According to HSE06+D3(BJ), a neutral Se vacancy (site 9 of 9) in Ta2Sn3SSe9 (P1) (30-atom cell, from the pure elements) (remark: doubtful: it includes the strain energy of another functional's geometry) has a formation energy of 1.7 eV. At the HSE06 level, a neutral O vacancy (site 2 of 8) in ZrTiGe₂O₈ (Cm) (supercell size: 36 atoms, reference: pure elements) shows a formation energy of 3.0 eV.